Computed values

PBEsol predicts that a vanadium adatom on rhodium (111) has a distance to the nearest Rh atom (at its lowest site) of 2.21 Å, a height above the clean surface's outermost atom (at its lowest site) of 1.56 Å, a Bader charge (at its lowest site) of 0.94 e, a magnitude of its Hirshfeld spin moment (at its lowest site) of 0.00 μB and an energy in the hcp hollow less that in the fcc hollow of -0.224 eV. r2SCAN with a full core hole gives an O atom (neighbours In at 2.10 Å (which has 4 O), In at 2.11 Å (5 O), In at 2.17 Å (5 O); 1.89 Å from the defect) at an O vacancy (charge +2; the missing O was bonded to 2 In and 1 Zn; nearest metals In at 2.4 Å, Zn at 2.6 Å, In at 2.8 Å, In at 3.0 Å and In at 3.1 Å) in amorphous ternary oxide containing indium and zinc in a mole ratio of 2 to 1 (smeared by 1 eV, energy axis anchored to the peak position measured for ZnO) (remark: not checked against measurements; a learned potential made the glass) a peak cross-section of the O K-edge absorption (1st of 3 peaks) of 1.28 Mb, a peak cross-section of the O K-edge absorption (2nd of 3 peaks) of 0.65 Mb and a peak cross-section of the O K-edge absorption (3rd of 3 peaks) of 0.51 Mb. LAK on r2SCAN geometries gives an O atom (bonded to 3 In and 1 Zn; to 3 In without the defect; 3.51 Å from the defect) at interstitial H (charge +1; as a hydroxyl; nearest metals Zn at 2.3 Å, In at 2.5 Å, In at 2.6 Å, In at 2.8 Å and In at 2.9 Å) in amorphous ternary oxide containing indium and zinc in a mole ratio of 1 to 2 (remark: such values missed their lab check; a learned potential made the glass) a quadrupole coupling C_Q of ¹⁷O of 3.40 MHz. r2SCAN gives a Zn atom (bonded to 3 O; 2.49 Å from the defect) at interstitial H (charge -1; as a hydroxyl; nearest metals Zn at 2.3 Å, Zn at 2.5 Å, Ga at 2.6 Å, Ga at 2.6 Å and Zn at 2.7 Å) in a-In–Ga–Zn–O with cation ratio In:Ga:Zn = 1:3:6 (remark: such values missed their lab check; a learned potential made the glass; it may ionize in a larger cell; metals trap two of the electrons, and in HSE06 such forms are almost never as stable as charge +1) a quadrupole coupling C_Q of ⁶⁷Zn of -29.9 MHz and a field-gradient asymmetry η of 0.31.